{"compound": "dried amorphous SiO2 substrate with exposed, strained silicon sites and 1.4 × 10¹⁴ free OH groups per cm²", "system": "surface Si atom (bonded to 4 O, and to N of the adsorbate; 1.4 Å below the adsorbate-free surface's top heavy atom) beside intact adsorbed SiMe3(NEt2), areal coverage of 0.69 per square nanometer", "method": "r2SCAN+rVV10", "remark": "one small patch, and a learned potential made the glass; the surface is metastable, as it has a lower form", "Si-O bond length (min) [Å]": 1.72, "max. Si-O bond distance [Å]": 1.73, "length of the Si-N bond to the adsorbed species [Å]": 2.00}